[TASK] Si dangling bond (backed by three O) with added O near the interface of SiO2 on Si0.75Ge0.25(110) strained to Si, at a depth of 4.3 Å in amorphous SiO2 from interface 2 (remark: one site in one model; shallow levels aren't counted; a lower structure may be missing): stable charge state q for E_F anywhere in the Si0.75Ge0.25 band gap = -1 e
[a mean-field microkinetic model on optB88-vdW//rev-vdW-DF2 (worse than guessing on published processes)] thermal ALD of molybdenum films on Mo(321) from MoF6, with NH3 as the second reactant, doses: 10 Pa for 2 s then 100 Pa for 10 s, with 5 s purges (remark: this model missed its lab check; every site acts as a step edge in the model; saturation is unsure, as dense layers rebuild the surface; no growth of Mo; that may be false, as this functional puts deposition too far uphill): net number of Mo atoms deposited per unit area per cycle at 400 °C = -0.11 atoms/nm²
[GGA-PBEsol] rock-salt AlN co-doped with 12.5 at.% Be and 12.5 at.% Zr (cation basis), zero external stress, random alloy modelled by one Al36Be6Zr6N48 SQS (remark: not checked against measurements): a-axis lattice constant = 4.134 Å
[r²SCAN molecular dynamics] reconstructed bare m-HfO2 (001), with O swapped for 2 F at 11.4 nm⁻², recoil ejection of HfF from the surface, outward-normal kick to the whole HfF group incl. shared ligands, 2 Hf-O, 4 Hf-F and 1 F-Hf bonds to the surface, Hf 1.22 Å below the highest atom, 1.06 nm² cell, 0 K (remark: not checked against measurements): estimated residual outward kinetic energy of HfF4 after escape, for a recoil energy of 21.6 eV = 2.69 eV, estimated residual outward kinetic energy of HfF4 after escape, for a recoil energy of 24.45 eV = 4.66 eV, estimated residual outward kinetic energy of HfF4 after escape, for a recoil energy of 31.57 eV = 13.75 eV
[r²SCAN on r²SCAN+rVV10 geometries] amorphous SiO2 of low density, reaction Si-O + NH3 → Si-NH2 + H-O of one molecule with one Si-O bond, at one 1.63 Å bond picked for a low transition state, with the attacked Si bonded to 4 O, and the leaving O to 2 Si at an angle of 125° to the bond (remark: the same calculation in r2SCAN+rVV10 missed its lab check on reaction energies; the glass is a bond-switching model): ΔE_r with respect to the isolated gas molecule and the empty glass host (exothermic if < 0) = 0.39 eV
[r²SCAN with HSE06 band edges] cubic ZnSe, Sr_Zn defect (remark: a further charge may be stable): only stable charge state q = 0.00 e
[HSE] C vacancy near the SiO2/4H-SiC(11-20) interface, in 4H-SiC, d = 5.3 Å from interface 1, site CN = 4 (Si) (remark: one site in one model; a metastable level; this method missed its lab check): E_t − E_v (-1/-2), a-SiO2 = 5.16 eV, E_c − E(-1/-2), amorphous SiO2 = 2.31 eV
[GGA-PBEsol] BN in F-43m, Zr on B's site, neutral, 1 unpaired electron (remark: from a small supercell, whose images affect the defect strongly; the force constants are rough; sensitive to a small gap between the defect's levels): k_stretch(Zr–N) for the 2 nearest N atoms = 30.1 eV/Å², Zr–N stretching force constant for the 3rd to 4th nearest N atoms = 23.7 eV/Å²
[r²SCAN on HSE06 geometries] theta-Al2O3 in C2/m, F_O-Ga_Al associate, charge 0, spin 1/2, on the Al site with 4 O at a mean 1.77 Å and the O site with 3 Al at a mean 1.83 Å, about Cs symmetry, nucleus: Al with 6 O at 1.82 to 2.02 Å, 3.25 Å from the atom with the most spin, mean of 2 alike (remark: this charge is never the stable one; the isotropic part lacks core polarization): isotropic component of the aluminum-27 hyperfine interaction = 22.2 MHz, ²⁷Al dipolar hyperfine coupling b (A_∥ = a_iso + 2b) = 1.08 MHz
[GGA-PBEsol] Ni3Si in Pm-3m, randomly placed Ni atoms on Si sites, 5.8 per 100 lattice sites, i.e. 23% of the Si sublattice, ferromagnetic initialization: minimum Si–Si nearest-neighbor distance = 3.44 Å, shortest Si–Ni distance = 2.40 Å, minimum Ni–Ni nearest-neighbor distance = 2.42 Å
[r²SCAN+rVV10//rev-vdW-DF2] decomposition of Al(CH3)F* to AlF* + CH3* on D0₂₃-structured (I4/mmm) ZrAl3(110) with Al termination (remark: this method puts whole depositions too far uphill): reaction energy with each species adsorbed separately = 0.61 eV
[r²SCAN] α-quartz GeO2, Si_Ge-Si_Ge associate, charge 0, C1 symmetry, local vibrational mode: the 16th highest of 16, in a phonon gap: fraction of the mode's kinetic energy on the other of the two defect Si atoms = 0.07, fractional contribution of one of the defect's two silicon atoms to the kinetic energy of the mode = 0.04, fractional contribution to the mode's kinetic energy from the 3rd largest contributor of 3 oxygen atoms 1.62 Å from the defect's silicon = 0.04, fraction of the mode's kinetic energy on a nearby Ge atom = 0.03
[HSE06 on r²SCAN geometries] non-crystalline In–Ga–Zn oxide with [In]:[Ga]:[Zn] = 10:1:1, O atom (bonded to 4 In at 2.13 to 2.46 Å), melt-quench model no. 7, without defects (remark: such values missed their lab check; a learned potential made the glass): oxygen-17 quadrupolar coupling C_Q = -4.05 MHz
[LC-ωPBE-D3(BJ)/SMD//B3LYP-D4] Sn–O bond-breaking reaction of H3PO4 with the Sn(CH3)(OH)2-OSn(OH)2CH3 cluster (Sn-oxo photoresist model) in water, 3 additional explicit water molecules, 1 M etchant, pathway in which the metal first binds the incoming group (remark: this method missed its lab check; a deeper minimum may come first, from which it would be higher; rough, as its top isn't a saddle; the metal has fewer neighbors than in many solids, so may react far more easily than its film; the metal may hold too few waters; ωB97M-V's barriers on metals are below measured ones; forms with a further bridge, which can be much lower, were left out): ΔG‡ at 25 °C (maximum rise in G from the reactants or any prior minimum) = 28.1 kJ/mol
[a mean-field microkinetic model on rev-vdW-DF2 (worse than guessing on published processes)] thermal atomic layer deposition of Ru on Ru(10-11) using Ru(EtCp)2 and HCOOH, doses: 10 Pa for 2 s then 100 Pa for 10 s, with 5 s purges (remark: this model missed its lab check; the model has no sink for the precursor's carbon, so any that stays limits growth; self-limited growth, with solid C favoured; the cycles swing, perhaps falsely, and their mean is taken): net number of Ru atoms deposited per unit area per cycle at 300 °C = 0.26 atoms/nm²
[a mean-field microkinetic model on rev-vdW-DF2 (worse than guessing on published processes)] thermal MoSi2 ALD (MoO2Br2 → Si3H8) on the Si-terminated (10-11) face of hexagonal-phase MoSi2, doses: 10 Pa for 2 s then 100 Pa for 10 s, with 5 s purges (remark: this model missed its lab check; some by-products' volatility is assumed; saturation is unsure, as dense layers rebuild the surface; no growth of MoSi2, with solid SiO2 favoured; that may be false, as this functional puts deposition too far uphill): net number of Mo atoms deposited per unit area per cycle at 400 °C = 0.00 atoms/nm², net number of Si atoms deposited per unit area per cycle at 400 °C = 0.00 atoms/nm²
[LAK ΔSCF on r²SCAN geometries] amorphous indium-zinc oxide (5:1 In:Zn), Zn atom (neighbours O at 1.95, 2.03 and 2.06 Å; H at 1.67 Å; nearest metal In at 3.01 Å; 1.67 Å from the defect) at an O vacancy holding two H (charge +2; as one H on metal and a hydroxyl; the missing O was bonded to 2 In and 1 Zn; nearest metals Zn at 1.8 Å, In at 2.2 Å, In at 2.5 Å, In at 3.4 Å and In at 3.4 Å) (remark: not checked against measurements; a learned potential made the glass; without the cell's charged background, about 0.2 eV higher per unit of positive charge): zinc 2p core-level binding energy minus its mean value in the film without defects = 0.65 eV
[DD-RSH-CAM] MgZnSe2 in P-4m2, Ca_Zn defect, alloy with ordered site occupancies (remark: a charge may not be stable; a further charge may be stable): highest stable defect charge state = 2 e, lowest stable charge state q = 0.00 e
[r²SCAN] HfZrO4 in Pc, Mg_Hf-Y_Hf associate, ordered phase of the alloy, minimum-energy defect configuration at each q (remark: not checked against measurements): minimum principal component of the elastic dipole tensor, charge state -1, Fermi level at the valence band maximum (positive for expansion) = -0.8 eV, intermediate principal value of the elastic dipole tensor (positive = expansive) for charge state -1, Fermi level at the VBM = 14.6 eV, largest principal value of the elastic dipole tensor in charge state -1 with the Fermi level at the VBM (positive for lattice expansion) = 17.0 eV
[LAK on r²SCAN geometries] amorphous In-Ga oxide (In:Ga = 1:5), In atom (with a share of the trapped electrons; neighbours O at 2.15, 2.17, 2.19 and 2.44 Å; H at 1.89 Å; nearest metal Ga at 2.66 Å; 1.74 Å from the defect) at an O vacancy holding one H (charge -1; as H on metal; the missing O was bonded to 1 In and 2 Ga; nearest metals Ga at 1.6 Å, In at 1.7 Å, Ga at 2.2 Å, Ga at 3.3 Å and In at 3.4 Å) (remark: such values missed their lab check, which had only other elements; a learned potential made the glass; metals trap two of the electrons, and in HSE06 such forms are almost never as stable as charge +1; includes a lasting rearrangement of the glass): nuclear quadrupole interaction constant C_Q(¹¹⁵In) = -128 MHz, quadrupolar asymmetry parameter η_Q = 0.77
[HSE06-D3(BJ)//r²SCAN+rVV10] ScF3(100) (6-fold coordinated site), reaction Sc(NMe2)* + F* + HNMe2(g) → Sc(NMe2)2* + HF(g) at a top Sc atom (originally bonded to 6 F), 1.62 nm² surface cell (remark: not checked against measurements; a state may be metastable): reaction energy ΔE for taking up the ligand = 1.31 eV
[rev-vdW-DF2 on r²SCAN+rVV10 geometries] non-crystalline SiOₓ of composition x = 1.5 (Si44O66 cell), one Ar atom, at the minimum-energy site of one simulation cell, centre 3.26 Å from the closest atom of the guest-free glass, closest contact Ar···O = 3.27 Å (remark: not checked against measurements; the glass is a bond-switching model): E(host + dissolved gas) − E(host) − E(free gas) = -0.20 eV
[LAK on r²SCAN geometries] amorphous Ga2O3, O atom (bonded to 3 Ga; 3.32 Å from the defect) at interstitial H (charge -1; as H on metal; nearest metals Ga at 1.5 Å, Ga at 2.5 Å, Ga at 2.8 Å, Ga at 3.2 Å and Ga at 3.4 Å) (remark: such values missed their lab check; a learned potential made the glass; usually not the lowest form at this charge): oxygen-17 quadrupolar coupling C_Q = 5.46 MHz
[LAK on r²SCAN geometries] non-crystalline In–Ga–Zn oxide with [In]:[Ga]:[Zn] = 4:1:1, O atom (bonded to 2 In and 1 Ga; 3.02 Å from the defect) at interstitial H (charge -1; as H on metal; nearest metals Zn at 1.7 Å, In at 1.9 Å, In at 3.1 Å, Zn at 3.2 Å and In at 3.2 Å) (remark: such values missed their lab check; a learned potential made the glass; usually not the lowest form at this charge): oxygen-17 quadrupolar coupling C_Q = 5.09 MHz
[optB88-vdW//rev-vdW-DF2] O* + HF* → F* + OH* on Pt(111) (remark: not checked against measurements): reaction energy with each species adsorbed separately = 0.49 eV
[r²SCAN with HSE06 band edges] luzonite Ga3AlAs4 in P-43m, Nb_Al defect, alloy with ordered site occupancies (remark: a charge may not be stable): highest stable defect charge state = 2 e
[r²SCAN ΔSCF on r²SCAN+rVV10 geometries] W(110) (clean surface), surface W atom (bonded to H and 10 W, and to C and Mo of the adsorbate; 0.1 Å above the adsorbate-free surface's top heavy atom) beside intact adsorbed Mo(C6H6)2, at a coverage of 0.88/nm² (remark: its lab check passed, but had no case like this; partly dissociated, with a bond stretched by over 18%): W 4f7/2 core-level binding energy (CLBE, Fermi-level reference, aligned to one measured peak) = 31.34 eV, W 4f7/2 CLS relative to the substrate component = -0.05 eV, initial-state W 4f7/2 chemical shift referenced to the substrate signal = 0.07 eV, final-state (screening) contribution to the W 4f7/2 binding energy shift from the substrate line = -0.12 eV
[scalar-relativistic r²SCAN] free pair of neutral hafnium and thallium atoms, lowest state identified, negative values mean the thallium end is negative: permanent dipole moment (PDM) at R = 1.6 Å = -3.65 D, permanent dipole moment (PDM) at R = 1.8 Å = -2.02 D, permanent dipole moment (PDM) at R = 2 Å = -1.33 D, permanent dipole moment (PDM) at R = 2.2 Å = -1.02 D, permanent dipole moment (PDM) at R = 2.4 Å = -0.19 D, permanent dipole moment (PDM) at R = 2.6 Å = -0.30 D
[HSE06 on r²SCAN geometries] amorphous indium-zinc oxide (2:1 In:Zn), O atom (bonded to 3 In and 1 Zn at 2.09 to 2.46 Å), melt-quench model no. 7, without defects (remark: such values missed their lab check; a learned potential made the glass): oxygen-17 quadrupolar coupling C_Q = 2.51 MHz
[r²SCAN ΔSCF on r²SCAN+rVV10 geometries] Al(111) (clean surface), Cl atom (bonded to 2 Al of the surface; one of 2 alike) of the adsorbed product of the step WCl4* → WCl3* + Cl* (earlier: WCl5 dissociates at its bond to Cl), at a coverage of 0.91/nm² (remark: not checked against measurements; the product may have lower forms): ΔBE(Cl 2p3/2) vs. Cl bonded to H in HCl(g) (adsorbate-free surface work function Φ added) = -4.22 eV, Cl 2p3/2 BE shift, initial-state part (adsorbate-free surface WF added, reference: Cl bonded to H in gas-phase HCl) = -0.31 eV, electronic relaxation part of the work-function-corrected chlorine 2p3/2 XPS shift vs. Cl attached to H in HCl vapour (Φ of the adsorbate-free surface added) = -3.91 eV
[GGA-PBEsol] diffusion of Y along the fcc Rh Σ5 (210)[001] symmetric tilt GB (remark: the same calculation in r2SCAN missed its lab check): E_m of the substitutional Y–Rh vacancy pair along [001] = 2.91 eV, energy barrier for Y interstitial or interstitialcy migration along [1-20] = 2.85 eV
[HSE] copper substituting for indium near the interface of amorphous HfO2 on amorphous In3GaZn2O8, 6-coordinated site (all O) in amorphous In3GaZn2O8, 0.6 Å away from interface 2 (remark: one site in one model; includes a wider rearrangement of the stack; involves a charge at which the stack's own anions bond to each other; not converged with the cell's size): U_eff = E(q+1) + E(q−1) − 2E(q) at q = 0 = 0.07 eV